We ran PBEsol on HSE06 geometries on C<sub>O</sub>–Ta<sub>Zr</sub> in monoclinic ZrO<sub>2</sub> (P2<sub>1</sub>/c) (charge 0, spin 1/2, on the O site with 4 Zr at a mean 2.21 Å, about C1 symmetry, nucleus: Zr with 6 O at 2.04 to 2.29 Å and 1 C at 2.35 Å, 2.35 Å from the atom with the most spin) (remark: hardly checked against measurements for such a metal; this charge is never the stable one; the isotropic part lacks core polarization) and found that its ⁹¹Zr dipolar hyperfine term T (A∥ = a<sub>iso</sub> + 2T) is -13.8 MHz.